Computed values

compound  case  functional  remark  In 1s binding energy shift without final-state effects, relative to the In average in the defect-free film [eV]  initial-state indium 1s core-electron binding energy minus that of the same atom without the defect [eV]
amorphous multicomponent oxide with In, Ga and Zn cations in a mole ratio of 3:1:2  In atom (neighbours O at 2.04, 2.08, 2.18, 2.22 and 2.28 Å; nearest metal Zn at 3.14 Å; 2.27 Å from the defect) at an O vacancy (charge +2; the missing O was bonded to 4 In; nearest metals In at 2.3 Å, In at 2.4 Å, In at 2.5 Å, In at 2.6 Å and Ga at 3.5 Å)  r2SCAN  not checked against measurements; a learned potential made the glass; without the cell's charged background, about 0.2 eV higher per unit of positive charge; with the core hole its sign may differ  0.64  0.54
amorphous In2O3  In atom (bonded to 6 O; 3.29 Å from the defect) at interstitial H (charge -1; as H on metal; nearest metals In at 1.9 Å, In at 2.1 Å, In at 2.9 Å, In at 3.3 Å and In at 3.4 Å)  r2SCAN  not checked against measurements; a learned potential made the glass; usually not the lowest form at this charge; without the cell's charged background, about 0.2 eV higher per unit of positive charge; with the core hole its sign may differ  -0.05  0.06
amorphous multicomponent oxide with In, Ga and Zn cations in a mole ratio of 1:4:1  In atom (bonded to 5 O; 2.76 Å from the defect) at interstitial H (charge -1; as a hydroxyl; nearest metals In at 2.4 Å, Ga at 2.5 Å, Ga at 2.7 Å, In at 2.8 Å and In at 2.8 Å)  r2SCAN  not checked against measurements; a learned potential made the glass; metals trap two of the electrons, and in HSE06 such forms are almost never as stable as charge +1; includes a lasting rearrangement of the glass; without the cell's charged background, about 0.2 eV higher per unit of positive charge; with the core hole its sign may differ  0.02  -0.02
amorphous indium gallium oxide with an atomic In:Ga ratio of 3:1  In atom (bonded to 5 O; 2.94 Å from the defect) at an O vacancy holding two H (charge +2; as one H on metal and a hydroxyl; the missing O was bonded to 3 In and 1 Ga; nearest metals Ga at 2.0 Å, In at 2.1 Å, In at 2.2 Å, In at 2.4 Å and In at 3.6 Å)  r2SCAN  not checked against measurements; a learned potential made the glass; without the cell's charged background, about 0.2 eV higher per unit of positive charge; with the core hole its sign may differ  0.12  0.23
amorphous multicomponent oxide with In, Ga and Zn cations in a mole ratio of 2:1:1  In atom (bonded to 6 O; 2.69 Å from the defect) at interstitial H (charge -1; as a hydroxyl; nearest metals Zn at 2.6 Å, Ga at 2.7 Å, In at 2.7 Å, In at 2.7 Å and Zn at 3.1 Å)  r2SCAN  not checked against measurements; a learned potential made the glass; it may ionize in a larger cell; metals trap two of the electrons, and in HSE06 such forms are almost never as stable as charge +1; without the cell's charged background, about 0.2 eV higher per unit of positive charge; with the core hole its sign may differ  -0.09  0.15
amorphous In-Ga-Zn oxide (In:Ga:Zn = 2:3:1)  In atom (with a share of the trapped electrons; neighbours O at 2.05, 2.16, 2.27 and 2.29 Å; nearest metal Ga at 2.57 Å; 3.15 Å from the defect) at interstitial H (charge -1; as a hydroxyl; nearest metals Ga at 2.3 Å, Zn at 2.5 Å, Zn at 2.8 Å, Ga at 2.9 Å and In at 2.9 Å)  r2SCAN  not checked against measurements; a learned potential made the glass; it may ionize in a larger cell; metals trap two of the electrons, and in HSE06 such forms are almost never as stable as charge +1; without the cell's charged background, about 0.2 eV higher per unit of positive charge; with the core hole its sign may differ  -0.45  -0.17
amorphous In-Ga-Zn oxide (In:Ga:Zn = 10:1:1)  In atom (bonded to 6 O; 2.71 Å from the defect) at interstitial H (charge +1; as a hydroxyl; nearest metals In at 2.7 Å, In at 2.7 Å, In at 2.7 Å, In at 3.2 Å and In at 3.2 Å)  r2SCAN  not checked against measurements; a learned potential made the glass; the structure isn't a minimum in HSE06; without the cell's charged background, about 0.2 eV higher per unit of positive charge; with the core hole its sign may differ  -0.28  0.28
amorphous In-Ga-Zn oxide (In:Ga:Zn = 2:1:3)  In atom (bonded to 5 O; 2.88 Å from the defect) at interstitial H (charge +1; as a hydroxyl; nearest metals Zn at 2.3 Å, Ga at 2.5 Å, Ga at 2.6 Å, In at 2.6 Å and In at 2.9 Å)  r2SCAN  not checked against measurements; a learned potential made the glass; without the cell's charged background, about 0.2 eV higher per unit of positive charge; with the core hole its sign may differ  0.06  0.09
amorphous indium zinc oxide with an atomic In:Zn ratio of 2:1  In atom (with a share of the trapped electrons; neighbours O at 2.09, 2.20, 2.20 and 2.46 Å; nearest metal In at 3.13 Å; 1.71 Å from the defect) at an O vacancy (charge 0; the missing O was bonded to 3 In and 1 Zn; nearest metals In at 1.7 Å, In at 2.2 Å, Zn at 2.3 Å, In at 2.7 Å and Zn at 3.4 Å)  r2SCAN  not checked against measurements; a learned potential made the glass; it may ionize in a larger cell; with the core hole its sign may differ  0.11  0.17
amorphous indium zinc oxide with an atomic In:Zn ratio of 1:2  In atom (bonded to 6 O; 2.71 Å from the defect) at interstitial H (charge -1; as a hydroxyl; nearest metals Zn at 2.2 Å, Zn at 2.2 Å, Zn at 2.6 Å, In at 2.7 Å and In at 2.9 Å)  r2SCAN  not checked against measurements; a learned potential made the glass; it may ionize in a larger cell; metals trap two of the electrons, and in HSE06 such forms are almost never as stable as charge +1; without the cell's charged background, about 0.2 eV higher per unit of positive charge; with the core hole its sign may differ  0.40  0.14
amorphous multicomponent oxide with In, Ga and Zn cations in a mole ratio of 5:1:3  In atom (bonded to 5 O; 3.61 Å from the defect) at an O vacancy with one H 2.5 Å away (charge -1; as H on metal; the missing O was bonded to 3 In and 1 Zn; the metals nearest to the vacant site are In at 1.6 Å, In at 1.8 Å, Zn at 2.7 Å, In at 2.7 Å and In at 3.3 Å)  r2SCAN  not checked against measurements; a learned potential made the glass; metals trap two of the electrons, and in HSE06 such forms are almost never as stable as charge +1; without the cell's charged background, about 0.2 eV higher per unit of positive charge; with the core hole its sign may differ  -0.12  0.00
amorphous indium gallium oxide with an atomic In:Ga ratio of 2:1  In atom (bonded to 6 O; 3.89 Å from the defect) at an O vacancy (charge +2; the missing O was bonded to 4 In; nearest metals In at 1.8 Å, In at 2.3 Å, In at 2.5 Å, In at 2.8 Å and Ga at 3.5 Å)  r2SCAN  not checked against measurements; a learned potential made the glass; includes a lasting rearrangement of the glass; without the cell's charged background, about 0.2 eV higher per unit of positive charge; with the core hole its sign may differ  0.18  -0.07